rhombohedral MgAlGaHfO6 [R3] by r2SCAN+rVV10 => heat of formation -3.15 eV per atom
ReFeRhGe [F-43m] by MACE-MPA-0 (machine-learned potential) => heat of formation 0.25 eV per atom
monoclinic Co2NiAg [P2_1/m] by PET-OMat-S (machine-learned potential) => softest optical mode frequency at q = 0 (negative if unstable) 49.66 cm-1
rhombohedral MgB2GeO6 [R-3], sheared by +1.5% between the [1-100] and [0001] axes by TM => hole effective mass mh* harmonically averaged over directions 1.469 m_0, ΔE vs. the undeformed cell 0.398 meV per atom, tangential stress 1.191 GPa